Crystal  Case  Functional  Resistivity from phonons at 300 K (in the basal plane) [μΩ cm]  Resistivity from phonons at 300 K (along c) [μΩ cm]  Electron-phonon coupling constant λ  Electrons' mean free path at 300 K [nm]
hexagonal MoP  under biaxial strain of +1.5% in the (0001) plane, other dimensions fixed  PBEsol  12.65  9.194  0.272  10.25